According to LDA, orthorhombic AsVO₄ in Cmcm has a total magnetic moment per atom of 0.33 μB per atom.
According to PBE, the tetragonal CoNiCu (100) surface in I4mm (4.9 Å thick layer) has a total magnetic moment per atom of 0.79 μB per atom.
At the PBEsol level, the orthorhombic CdMnZnTe₃ (010) surface in Imm2 (4.4 Å thick layer) shows a total magnetic moment per atom of 0.83 μB per atom.
According to PBE, the orthorhombic MnCo₂Au (110) surface in Pmm2 (6.4 Å thick layer) has a total magnetic moment per atom of 1.86 μB per atom.
When Fe3Co (phase not stated) is measured, the saturation moment per atom is 2.5 μB (approximate peak value of Fe-Co alloys near this composition). According to PBEsol, D03 Fe₃Co in Fm3̄m has a total magnetic moment per atom of 2.27 μB per atom.
According to r2SCAN, a (100) thin film of manganese monophosphide (approx. thickness 8 Å, As instead of the outermost P) has a total magnetic moment per atom of 1.20 μB per atom.
At the PBEsol level, orthorhombic manganese disulphide in Pnma (remark: not the ground state) shows a total magnetic moment per atom of 0.84 μB per atom.
According to PBE, the hexagonal CoCu (112̄0) surface in P6̄m2 (3.7 Å thick layer) has a total magnetic moment per atom of 0.90 μB per atom.
At the LDA level, the (100) surface of rutile VO2 in P42/mnm (9.1 Å film) shows a total magnetic moment per atom of 0.32 μB per atom.
At the PBE+D2 level, a sheet of CdCl2-type NiCl2 in R-3m (3 layers) shows a total magnetic moment per atom of 0.67 μB per atom.
At the PBE level, the (100) surface of CoPd in C2/m (13.1 Å film) shows a total magnetic moment per atom of 1.13 μB per atom.
At the vdW-DF2 level, TiVO4 in Cmmm shows a total magnetic moment per atom of 0.17 μB per atom.
At the r2SCAN level, the monoclinic PdNi (001) surface in C2/m (17.3 Å thick layer) shows a total magnetic moment per atom of 0.59 μB per atom.
According to r2SCAN+rVV10, NbV2SnO8 in Immm has a total magnetic moment per atom of 0.25 μB per atom.
According to LDA, a (010) thin film of CoFe (~12 Å slab cut parallel to the {110} planes of the cubic parent structure) has a total magnetic moment per atom of 2.13 μB per atom.
According to PBE, a (110) thin film of cobalt monoaluminide (approx. thickness 10 Å, Pt instead of the outermost Al) has a total magnetic moment per atom of 0.48 μB per atom.
According to PBE, the (100) surface of Sr2CoReO6 in I4/m (11.2 Å film) (remark: not the ground state) has a total magnetic moment per atom of 0.20 μB per atom.
According to PBEsol, a (111) thin film of palladium (approx. thickness 9 Å, Co instead of the outermost Pd) has a total magnetic moment per atom of 1.16 μB per atom.
At the PBE level, Fe4MnCo2Pt in P4/mmm shows a total magnetic moment per atom of 2.11 μB per atom.
According to PBE+U, hübnerite (manganese tungsten oxide) has a total magnetic moment per atom of 0.83 μB per atom.
At the PBE level, PdNi4 in C2/m shows a total magnetic moment per atom of 0.59 μB per atom.
According to PBEsol, orthorhombic VTaS₄ in Cmmm has a total magnetic moment per atom of 0.09 μB per atom.
When Co (Fm-3m) is measured, the saturation moment per atom is 1.7 μB (close-packed cubic). According to PW91, cubic cobalt metal in Fm3̄m has a total magnetic moment per atom of 1.63 μB per atom.
According to PBEsol, the (110) surface of B2 NiMn in Pm-3m (4.1 Å film) has a total magnetic moment per atom of 2.23 μB per atom.